HfTa2CN2 (space group P3m1) by PBEsol → enthalpy of formation -1.19 eV per atom